At the SevenNet-l3i5 (machine-learned potential) level, Zn<sub>3</sub>BN<sub>3</sub> (P4/mmm) shows a lowest zone-centre optic mode frequency (negative when imaginary) of -41.32 cm⁻¹. According to TASK, TaNi<sub>2</sub>YO<sub>6</sub> (R3) (lattice fixed to that of ScNi<sub>2</sub>TaO<sub>6</sub>) has a magnetic moment of 0.0 μB per atom. According to PET-OMAD-S (machine-learned potential), HgAgRbS<sub>2</sub> (I-4m2) has an average volume per atom of 24 Å³/atom. According to DFT-HSE06, anticotunnite Mg<sub>2</sub>Ge (+1.6% biaxial strain parallel to (001), zero out-of-plane strain) has a DOS near E<sub>F</sub> (about ±0.4 eV) of 0.131 states/eV per atom. At the DFT-HSE06 level, KGeO (I4/mmm) (remark: doubtful: it includes the strain energy of another functional's geometry) shows a heat of formation of -0.8 eV/atom. According to rVV10, Bi<sub>2</sub>AlSe<sub>4</sub> (R-3m) (lattice fixed to that of InBi<sub>2</sub>Se<sub>4</sub>) has a DOS near E<sub>F</sub> (about ±0.2 eV) of 0.524 states/eV per atom, an arithmetic mean of the Voigt and Reuss shear moduli of 13.19 GPa, a Hill-averaged Young's modulus of 33.64 GPa, a C11 of 52.23 GPa, a C12 of 21.51 GPa and a C13 of 15.24 GPa. At the PBEsol+SOC level, Ga<sub>2</sub>CoFe<sub>4</sub> (R-3m) shows a magnetic moment of 1.2 μB per atom. At the DFT-r2SCAN level, Sr<sub>2</sub>Ca<sub>2</sub>AsBiO (I4mm) (ε<sub>biax</sub> = +3% in the (110) plane) shows an electron effective mass m* of 0.25 m₀.